Calculated properties

Q: What does transition-state theory on ωB97M-V//r2SCAN+rVV10 give for the reaction O-H* + Ta(NtBu)(NMe2)3 → O-Ta(NtBu)(NMe2)2* + HNMe2 (Ta(NtBu)(NMe2)3 = (tert-butylimido)tris(dimethylamido)tantalum) on methylated a-SiO2 (SiOCH model) with 2.8 Si-CH3 and 1.4 OH per nm² (lateral cell area 1.45 nm², under 10 Pa of gas) (remark: r2SCAN+rVV10 missed its lab check on sticking probabilities; an upper limit; no saddle was found; one patch of a glass that a learned potential made; the slab may have a lower form)?
A: The log10 of the net rate per site in s⁻¹ at 150 °C, ignoring competing reactions is 4.1, the log10 of the net rate per site in s⁻¹ at 250 °C, ignoring competing reactions is 4.1, the log10 of the net rate per site in s⁻¹ at 350 °C, ignoring competing reactions is 4.0 and the log10 of the net rate per site in s⁻¹ at 450 °C, ignoring competing reactions is 4.0.